First-principles data

| formula | system | functional | remark | result |
|---|---|---|---|---|
| bare Mo(110) | reaction Hacac → acac* + H* (by O-H scission; Hacac = acetylacetone (enol)), 1.12 nm² cell | r2SCAN+rVV10 | - | Bader charge of the reacting Mo atom at the transition state 0.28 e; Bader charge of the reacting O atom at the transition state -1.11 e; Bader charge of the reacting H atom at the transition state 0.11 e |
| clean tungsten (110) surface | reaction MoO2Cl2 → MoOCl2* + O* (dissociative adsorption), slab model with a 1.13 nm² lateral cell | r2SCAN+rVV10 | a structure isn't fully relaxed; the saddle covers only a later part of the step | Bader charge of the reacting Mo atom at the transition state 0.97 e; Bader charge of the reacting O atom at the transition state -1.17 e |
| α-cristobalite SiO2(101) with 4.9 single silanols per nm² | reaction O-MoCl4* + iPrOH → O-MoCl3(OiPr)* + HCl (co-reactant's ligand exchange; following O-H* + MoCl5 → O-MoCl4* + HCl; the grafted Mo is bonded to one O of the surface), 1.63 nm² cell | r2SCAN+rVV10 | - | Bader charge of the reacting Mo atom at the transition state 2.35 e; Bader charge of the reacting Cl atom at the transition state -0.45 e |